Relaxed structures from a DFT study of Si at the coincidence interface of Cu(111) with Ta-terminated rock-salt TaN(111)

They can include metastable forms and reference structures, such as a clean host or a free molecule. Learned potentials proposed many of the starting structures, and made any amorphous part.

A slab (Cu91N27SiTa36), relaxed in r2SCAN with the first 31 atoms held:
155
Lattice="8.849 2.1896 0 -6.3207 6.5687 0 0 0 35.55" pbc="T T F"
N 3.069 7.155 13.028
N 7.215 2.768 13.059
N 2.068 4.055 13.083
N 5.17 4.877 13.058
N -0.067 6.263 13.091
N 1.239 1.227 13.166
N 4.241 1.917 13.184
N -0.879 3.367 13.219
N -2.952 5.534 13.167
Ta 1.726 5.855 14.301
Ta -3.363 7.284 14.332
Ta 0.859 2.966 14.448
Ta 3.802 3.659 14.387
Ta -1.238 5.134 14.439
Ta 4.595 6.515 14.43
Ta -0.328 8.025 14.405
Ta 2.549 8.716 14.428
Ta 6.714 4.328 14.551
Cu 2.815 2.217 16.544
Cu 1.881 4.418 16.527
Cu 0.386 6.465 16.525
Cu 2.893 6.743 16.546
Cu 5.226 2.514 16.648
Cu 4.375 4.782 16.629
Cu -4.516 6.466 16.57
Cu -1.986 6.762 16.557
Cu 0.352 1.827 16.685
Cu 7.64 2.165 16.657
Cu -0.539 4.129 16.67
Cu -2.955 4.54 16.66
Cu -2.065 2.259 17.023
Si 3.096 7.171 4.644
Ta 0.251 0.268 6.417
Ta -3.911 4.595 6.415
Ta -1.823 2.441 6.494
Ta 3.191 0.938 6.638
Ta 1.076 3.129 6.637
Ta -1.021 5.307 6.635
Ta 1.899 6.022 6.563
Ta 6.103 1.654 6.742
Ta 4.019 3.827 6.739
N 3.667 5.672 7.702
N 1.614 7.802 7.701
N 5.82 3.469 7.796
N -4.476 6.213 7.84
N -0.252 1.878 7.868
N -2.326 4.035 7.868
N 2.55 2.438 8.026
N 0.471 4.645 8.047
N -1.654 6.807 8.024
Ta 4.448 2.142 9.021
Ta 2.379 4.341 9.057
Ta 0.241 6.561 9.06
Ta 7.311 2.749 9.191
Ta 5.159 4.984 9.189
Ta 3.053 7.133 9.165
Ta 1.267 1.214 9.284
Ta -0.82 3.411 9.313
Ta -2.929 5.579 9.289
N 3.153 0.906 10.268
N 1.065 3.092 10.334
N -1.058 5.301 10.336
N 5.953 1.499 10.527
N 3.862 3.682 10.525
N 1.733 5.859 10.541
N 6.703 4.316 10.645
N 4.606 6.542 10.677
N 2.522 8.707 10.682
Ta -0.28 1.829 11.742
Ta -2.375 3.999 11.738
Ta -4.461 6.225 11.734
Ta 2.532 2.349 11.768
Ta 0.363 4.541 11.791
Ta -1.751 6.79 11.77
Ta 5.448 3.109 11.898
Ta 3.362 5.343 11.907
Ta 1.266 7.51 11.909
Cu 1.718 5.875 18.648
Cu 1.74 1.469 18.729
Cu 4.214 1.507 18.721
Cu 3.031 3.707 18.653
Cu -0.813 5.834 18.663
Cu -3.315 5.912 18.729
Cu 4.268 5.975 18.726
Cu 0.359 8.034 18.74
Cu 2.941 8.1 18.667
Cu 0.535 3.62 18.751
Cu -0.809 1.453 18.881
Cu -2.034 3.728 18.882
Cu 5.471 3.71 18.863
Cu 2.982 5.147 20.749
Cu 0.478 0.757 20.835
Cu 2.985 0.768 20.819
Cu 1.742 2.95 20.801
Cu 4.228 2.946 20.828
Cu 0.456 5.147 20.761
Cu -4.606 5.165 20.792
Cu -2.074 5.174 20.84
Cu -0.826 7.322 20.798
Cu 1.718 7.334 20.756
Cu 6.764 2.938 20.858
Cu -0.789 2.959 20.862
Cu 5.5 5.163 20.854
Cu 1.715 4.414 22.846
Cu 0.455 6.602 22.847
Cu 2.98 6.596 22.841
Cu -2.076 2.221 22.899
Cu 0.46 2.218 22.89
Cu 2.977 2.218 22.89
Cu 5.502 2.216 22.887
Cu 8.044 2.212 22.876
Cu -3.342 4.418 22.887
Cu -0.808 4.421 22.882
Cu 4.234 4.41 22.875
Cu -4.598 6.596 22.889
Cu -2.076 6.609 22.893
Cu -0.813 1.488 24.947
Cu -2.077 3.685 24.947
Cu 0.451 3.684 24.935
Cu 2.972 3.684 24.936
Cu 5.501 3.683 24.945
Cu -0.81 5.877 24.938
Cu 1.714 5.872 24.918
Cu 4.24 5.873 24.933
Cu 0.45 8.06 24.935
Cu 2.98 8.054 24.936
Cu 1.714 1.489 24.952
Cu 4.24 1.496 24.954
Cu -3.34 5.873 24.953
Cu 0.448 0.751 27.001
Cu 2.976 0.756 27.009
Cu -0.815 2.945 26.997
Cu 1.709 2.946 26.999
Cu 4.235 2.948 27.002
Cu 6.766 2.946 26.997
Cu -4.609 5.134 27
Cu -2.077 5.137 27.002
Cu 0.449 5.136 26.991
Cu 2.973 5.137 26.991
Cu 5.502 5.138 26.998
Cu -0.815 7.327 27
Cu 1.711 7.323 26.991
Cu -2.082 2.214 29.038
Cu 0.446 2.212 29.04
Cu 2.974 2.214 29.045
Cu 5.503 2.215 29.041
Cu 8.031 2.212 29.038
Cu -3.344 4.404 29.041
Cu -0.815 4.403 29.039
Cu 1.711 4.403 29.037
Cu 4.238 4.405 29.04
Cu -4.61 6.591 29.046
Cu -2.079 6.593 29.045
Cu 0.449 6.592 29.037
Cu 2.975 6.592 29.037

A slab (Cu91N27SiTa36), relaxed in r2SCAN with the first 31 atoms held:
155
Lattice="8.849 2.1896 0 -6.3207 6.5687 0 0 0 35.55" pbc="T T F"
N 3.069 7.155 13.028
N 7.215 2.768 13.059
N 2.068 4.055 13.083
N 5.17 4.877 13.058
N -0.067 6.263 13.091
N 1.239 1.227 13.166
N 4.241 1.917 13.184
N -0.879 3.367 13.219
N -2.952 5.534 13.167
Ta 1.726 5.855 14.301
Ta -3.363 7.284 14.332
Ta 0.859 2.966 14.448
Ta 3.802 3.659 14.387
Ta -1.238 5.134 14.439
Ta 4.595 6.515 14.43
Ta -0.328 8.025 14.405
Ta 2.549 8.716 14.428
Ta 6.714 4.328 14.551
Cu 2.815 2.217 16.544
Cu 1.881 4.418 16.527
Cu 0.386 6.465 16.525
Cu 2.893 6.743 16.546
Cu 5.226 2.514 16.648
Cu 4.375 4.782 16.629
Cu -4.516 6.466 16.57
Cu -1.986 6.762 16.557
Cu 0.352 1.827 16.685
Cu 7.64 2.165 16.657
Cu -0.539 4.129 16.67
Cu -2.955 4.54 16.66
Cu -2.065 2.259 17.023
Si 3.469 2.21 4.66
Ta 5.934 1.486 6.541
Ta 1.006 2.997 6.545
Ta 3.861 3.757 6.543
Ta 0.135 0.059 6.58
Ta -1.991 2.274 6.591
Ta -4.141 4.481 6.648
Ta -1.159 5.193 6.615
Ta -3.281 7.313 6.597
Ta 1.786 5.923 6.781
N -0.327 1.799 7.831
N 5.583 3.225 7.78
N 1.3 7.858 7.839
N -2.427 3.957 7.879
N 0.328 4.501 7.925
N 3.661 5.399 7.945
N -4.566 6.173 7.946
N 2.631 2.477 7.958
N -1.635 6.909 7.963
Ta 2.156 4.311 8.997
Ta 0.169 6.391 8.978
Ta 2.956 7.105 9.092
Ta 1.2 1.24 9.253
Ta 4.422 2.144 9.253
Ta 7.219 2.846 9.257
Ta -0.896 3.337 9.29
Ta 5.265 4.867 9.259
Ta -2.914 5.574 9.28
N 3.051 0.854 10.254
N -1.089 5.248 10.332
N 1.013 3.061 10.351
N 3.719 3.791 10.465
N 1.726 5.874 10.509
N 4.584 6.553 10.541
N -0.274 7.944 10.474
N 2.531 8.694 10.594
N 6.736 4.347 10.811
Ta 5.383 3.074 11.748
Ta -4.457 6.217 11.732
Ta -1.749 6.814 11.75
Ta -0.27 1.817 11.763
Ta 2.567 2.36 11.762
Ta -2.388 4.018 11.763
Ta 0.361 4.552 11.774
Ta 3.391 5.32 11.919
Ta 1.244 7.537 11.94
Cu 1.715 5.866 18.647
Cu 1.739 1.46 18.728
Cu 4.212 1.499 18.72
Cu 3.029 3.698 18.652
Cu -0.816 5.826 18.661
Cu -3.317 5.904 18.731
Cu 4.266 5.966 18.727
Cu 0.357 8.024 18.738
Cu 2.939 8.091 18.666
Cu 0.533 3.61 18.75
Cu -0.812 1.442 18.878
Cu -2.036 3.72 18.883
Cu 5.469 3.701 18.861
Cu 2.977 5.133 20.749
Cu 0.474 0.743 20.833
Cu 2.982 0.755 20.819
Cu 1.738 2.936 20.801
Cu 4.224 2.932 20.827
Cu 0.452 5.132 20.759
Cu -4.61 5.151 20.793
Cu -2.078 5.16 20.841
Cu -0.829 7.308 20.796
Cu 1.714 7.319 20.755
Cu -0.793 2.944 20.861
Cu 6.761 2.924 20.857
Cu 5.496 5.149 20.855
Cu 1.71 4.396 22.846
Cu 0.45 6.585 22.846
Cu 2.975 6.579 22.841
Cu -2.08 2.203 22.9
Cu 0.456 2.201 22.889
Cu 2.972 2.201 22.89
Cu 5.497 2.199 22.886
Cu 8.039 2.194 22.875
Cu -3.347 4.401 22.888
Cu -0.812 4.403 22.882
Cu 4.229 4.393 22.875
Cu -4.603 6.578 22.888
Cu -2.081 6.591 22.893
Cu -0.818 1.468 24.946
Cu -2.082 3.666 24.947
Cu 0.446 3.664 24.935
Cu 2.967 3.665 24.936
Cu 5.496 3.664 24.945
Cu -0.815 5.857 24.938
Cu 1.709 5.853 24.918
Cu 4.234 5.853 24.933
Cu 0.445 8.041 24.934
Cu 2.974 8.035 24.935
Cu 1.709 1.47 24.951
Cu 4.235 1.476 24.954
Cu -3.345 5.853 24.953
Cu 0.443 0.731 27
Cu 2.97 0.736 27.008
Cu -0.821 2.925 26.997
Cu 1.704 2.925 26.999
Cu 4.23 2.928 27.001
Cu 6.76 2.925 26.997
Cu -4.614 5.114 27
Cu -2.082 5.117 27.002
Cu 0.444 5.116 26.991
Cu 2.967 5.117 26.991
Cu 5.497 5.117 26.997
Cu -0.821 7.306 27
Cu 1.705 7.303 26.991
Cu -2.087 2.194 29.038
Cu 0.441 2.192 29.04
Cu 2.969 2.193 29.044
Cu 5.497 2.195 29.04
Cu 8.025 2.192 29.037
Cu -3.349 4.383 29.041
Cu -0.82 4.383 29.039
Cu 1.705 4.383 29.037
Cu 4.233 4.384 29.039
Cu -4.615 6.571 29.045
Cu -2.084 6.573 29.044
Cu 0.443 6.572 29.037
Cu 2.969 6.571 29.036
